| Formula | Functional | Remark | Result |
|---|---|---|---|
| P21/m Nb2Se3(10-1) on Ibam Ba2ZnBi2(010) | r2SCAN+rVV10 with HSE06 band edges | this method failed a lab check: a barrier's change between two metals on one substrate | ΦBn 0.414 eV; ΦBp -0.382 eV |
| P6/mmm YSi2(10-11) on Pmc21 AlInN2(010) [wurtzite (10-10)] | r2SCAN+rVV10 with HSE06 band edges | this method failed a lab check: a barrier's change between two metals on one substrate | ΦBn 0.350 eV; ΦBp 2.16 eV |
| NbSi2 (0001)/InSe (0001) [P-6m2] interface | r2SCAN+rVV10 with HSE06 band edges | this method failed a lab check: a barrier's change between two metals on one substrate | ΦBn -0.128 eV; ΦBp 1.23 eV |
| P63/mmc V2AlC(0001) on P-3m1 BaMg2Sb2(0001), fit 2 | r2SCAN+rVV10 with HSE06 band edges | this method failed a lab check: a barrier's change between two metals on one substrate | ΦBn 0.0802 eV; ΦBp 1.09 eV |
| Au (111) coating on CaMoO4 (001) (scheelite type) | r2SCAN+rVV10 with HSE06 band edges | - | ΦBn 1.15 eV |
| TiN (100)/ZnAl2Se4 (100) interface | r2SCAN+rVV10 with HSE06 band edges | this method failed a lab check: a barrier's change between two metals on one substrate | ΦBn 0.0935 eV; ΦBp 3.14 eV |
| Ta (100)/Ba2ZrS4 (001) interface | r2SCAN+rVV10 with HSE06 band edges | this method failed a lab check: a barrier's change between two metals on one substrate | ΦBn -1.09 eV; ΦBp 2.46 eV |
| PrH2 (111)/PrSF (001) interface | r2SCAN+rVV10 with HSE06 band edges | this method failed a lab check: a barrier's change between two metals on one substrate; 4f levels left out | ΦBn -0.374 eV; ΦBp 2.45 eV |
| Na (111)/LiNbO2 (0001) interface | r2SCAN+rVV10 with HSE06 band edges | this method failed a lab check: a barrier's change between two metals on one substrate | ΦBn 1.42 eV; ΦBp 0.938 eV |
| Pm-3m YZn(110) on F-43m SiC(110) | r2SCAN+rVV10 with HSE06 band edges | this method failed a lab check: a barrier's change between two metals on one substrate | ΦBn 0.487 eV; ΦBp 1.74 eV |
| Tl on GaSb(001) | r2SCAN with HSE06 band edges | this method failed a lab check: a barrier's change between two contacts on one III–V crystal; this method failed a lab check: a barrier's change between two nitrides or other such compounds on Si or Ge | ΦBn 0.507 eV; ΦBp 0.0306 eV |
| TiAl (110)/MgO (100) interface | r2SCAN+rVV10 with HSE06 band edges | this method failed a lab check: a barrier's change between two metals on one substrate | ΦBn 2.79 eV; ΦBp 3.90 eV |
| Nb (110)/GaSb (110) interface | r2SCAN+rVV10 with HSE06 band edges | this method failed a lab check: a barrier's change between two metals on one substrate | ΦBn 0.307 eV; ΦBp 0.307 eV |
| TiSi2 (010) [Cmcm]/TbN (100) interface, coincidence cell 2 | r2SCAN+rVV10 with HSE06 band edges | this method failed a lab check: a barrier's change between two metals on one substrate; 4f levels left out | ΦBn -0.249 eV; ΦBp 0.978 eV |
| Ta (110)/CaSc2O4 (001) interface | r2SCAN+rVV10 with HSE06 band edges | this method failed a lab check: a barrier's change between two metals on one substrate | ΦBn 1.11 eV; ΦBp 4.09 eV |
| ZrTe (10-11)/InSe (0001) [P6_3/mmc] interface, coincidence cell 2 | r2SCAN+rVV10 with HSE06 band edges | this method failed a lab check: a barrier's change between two metals on one substrate | ΦBn 0.461 eV; ΦBp 0.661 eV |
| Pt (111)/Rb2Te (111) interface, coincidence cell 2 | r2SCAN+rVV10 with HSE06 band edges | this method failed a lab check: a barrier's change between two metals on one substrate | ΦBn 0.244 eV; ΦBp 2.28 eV |
| TaP (001)/La4O4Se3 (110) interface | r2SCAN+rVV10 with HSE06 band edges | this method failed a lab check: a barrier's change between two metals on one substrate | ΦBn 0.259 eV; ΦBp 1.97 eV |
| Cu on InGaAs2(001) | r2SCAN with HSE06 band edges | this method failed a lab check: a barrier's change between two contacts on one III–V crystal; this method failed a lab check: a barrier's change between two nitrides or other such compounds on Si or Ge | ΦBn 0.00140 eV; ΦBp 0.518 eV |
| Sn (110)/triclinic HfZrO4 (110) [baddeleyite (110)] interface, coincidence cell 2 | r2SCAN+rVV10 with HSE06 band edges | this method failed a lab check: a barrier's change between two metals on one substrate | ΦBn 1.87 eV; ΦBp 3.50 eV |
| WN (0001)/rhombohedral MoS2 (0001) interface, coincidence cell 2 | r2SCAN+rVV10 with HSE06 band edges | this method failed a lab check: a barrier's change between two metals on one substrate | ΦBn 0.713 eV; ΦBp 0.697 eV |
| ScAl3 (110)/ZnSe (110) interface | r2SCAN+rVV10 with HSE06 band edges | this method failed a lab check: a barrier's change between two metals on one substrate | ΦBn 0.860 eV; ΦBp 1.48 eV |
| hexagonal C (0001)/BeSe (110) interface | r2SCAN+rVV10 with HSE06 band edges | this method failed a lab check: a barrier's change between two metals on one substrate | ΦBn 1.25 eV; ΦBp 2.08 eV |
| InGaP2 (110) contacted by TiN | r2SCAN with HSE06 band edges | this method failed a lab check: a barrier's change between two contacts on one III–V crystal; this method failed a lab check: a barrier's change between two nitrides or other such compounds on Si or Ge | ΦBn 0.605 eV; ΦBp 1.13 eV |